Computed values

With HSE06 on r²SCAN+rVV10 geometries, we obtain for a freestanding HfO$_{2}$ membrane with (001) faces and 6 cation layers, derived from the polar oIII polymorph (Pca2_1) (c as polar axis, positive polar surface functionalized with NH$_{2}$⁻ and negative one with H⁺, areal density 1 per 26 Å² each) (remark: not checked against measurements; sensitive to the arrangement of H; the k-mesh can miss a band edge) a bulk-based EA of the positively polarized surface of 0.10 eV and an E$_{vac}$ − E$_{CBM}$(bulk) at the negative polar face of 1.38 eV.